{"formula": "As4Ge3Te2", "sg": "P-3m1, #164", "xc": "r2SCAN+rVV10", "net spin moment [Bohr magnetons per atom]": 0.00}
{"formula": "Pd3Sb4Sc4", "sg": "P-43m, #215", "xc": "PBE", "net spin moment [Bohr magnetons per atom]": 0.00}
{"formula": "CrFeH2O4", "sg": "Fdd2, #43", "xc": "r2SCAN", "net spin moment [Bohr magnetons per atom]": 0.38}
{"formula": "F4K3S2Sb", "sg": "C2, #5", "xc": "r2SCAN", "net spin moment [Bohr magnetons per atom]": 0.00}